* MnMg5S6 (space group C2/m, No. 12): HSE06 calculated direct gap Eg^dir 3.46 eV